First-principles data

LDA run on PbSnO2 (P4mm), sheet, 1 layer finished: average electron effective mass = 0.48 m_e
vdW-DF-cx run on NiPt (P-6m2), (11-20) surface, 9.5 Å film (remark: doubtful: it includes the strain energy of another functional's geometry) finished: specific surface energy = 2.53 J/m²
r2SCAN run on hexagonal Mg₃Sn (P6₃/mmc, hexagonal), (0001)-oriented surface, film 7.7 angstroms in thickness finished: nearest-neighbor distance averaged over all atoms = 3.133 Å, film thickness t from the outermost nuclear positions = 5.207 Å, shortest nearest-neighbor distance = 3.127 Å
PBEsol run on InBP₂, (11-20) film, thickness ≈ 7 Å, indices referred to the ordered cell finished: EA = 4.48 eV
PBEsol run on rhombohedral Hg₂STe (R3m, rhombohedral), Cu_Hg defect (next to 1 S and 3 Te), 1 of 14 replaced finished: ΔE_sub = -0.07 eV
r2SCAN run on Ni3Au3Sn2 (R-3m) finished: density of electronic states g(E) within roughly 0.4 eV on either side of the Fermi level = 0.455 states/eV per atom
rev-vdW-DF2 run on rhombohedral SnZnSSe (R3m, rhombohedral), sheet, number of layers: 1 finished: energy of cleavage = 0.29 J/m²
PBE+D3(BJ) run on monoclinic Ta₂SSe₃ (Pm, monoclinic) finished: average volume per atom = 20.6 Å3/atom